{"formula": "fluorite-type PtSn2", "sg": "Fm-3m", "case": "-2.4% biaxial strain in the (001) plane", "xc": "GGA-PBEsol", "density [g/cm³]": 10.91, "mean distance to the nearest neighbour [Å]": 2.777, "shortest distance from Sn to its first shell of neighbours [Å]": 2.777, "longest distance from Sn to its first shell of neighbours [Å]": 2.777, "strain normal to the (001) plane [%]": 2.935}